lithium iridate (Li2IrO3) (space group C2/m, No. 12); LDA; net spin moment 0.17 Bohr magnetons per atom